| Compound | Case | Functional | Remark | Segregation energy ΔE$_{seg}$ from a bulk Mo substitutional site (negative if bound) [eV] |
|---|---|---|---|---|
| Zn at the Σ11 (332)[1$\bar{1}$0] symmetric tilt grain boundary in bcc Mo | segregation site: most compressed Mo, boundary area per solute atom = 0.93 nm² | r2SCAN | this method missed its lab check | 0.27 |
| Zn-segregated Mo(001)/TiN(001) coincidence interface | substituting on the most compressed Mo site, one solute atom per 0.79 nm², matched at 8:9 surface cells, rotated by 45°, TiN strained by -0.7% and -0.7% | r2SCAN | not checked against measurements; an idealized interface, with no sites tried inside the TiN | -0.16 |